Calculated properties

Formula	Space group	Method	Result
tungsten(IV) selenide	C2/m	r2SCAN+rVV10	nearest neighbours (W–Se) 2.51 Å
GaBi₂Se₄Cl	C2/m	r2SCAN+rVV10	field gradient Vzz (Bi) -17.2 ×10²¹ V/m²; field gradient's asymmetry (Bi) 0.34; quadrupole coupling size (Bi) 175 MHz; highest NQR line (Bi) 28.9 MHz; field gradient Vzz (Ga) -5.72 ×10²¹ V/m²; field gradient's asymmetry (Ga) 0.24
MoCaO₃	P2₁/c	r²SCAN	Neel temperature 322 K; mean field temperature 399 K; Curie Weiss temperature -183 K; magnon bandwidth 164 meV; fastest magnon speed 46 km/s
RuBa₂RbO₅	Immm	r²SCAN	hole mass (along c) 7.7 m_e; hole mass (along a) 8.2 m_e; hole mass (along b) 16 m_e
NbFe₂Se₃	P2₁/m	r2SCAN+rVV10	site moments (Nb) -0.56 μB
CoMoTeO6	P21212	HSE	theoretical least direct gap 3.69 eV; theoretical band gap with spin-orbit coupling 3.46 eV
CuIrRhBa	R3m	r²SCAN	shear modulus 33.3 GPa; Young's modulus 88.6 GPa; Poisson ratio 0.33; density 9.08 g/cm³; hydrostatic bulk modulus 80.6 GPa; universal anisotropy index 9.1
ordered Ba₀.₅Sr₀.₅Sn₂	F4̄3m	r²SCAN	permittivity at 633 nm (ε1) -14; permittivity at 633 nm (ε2) 12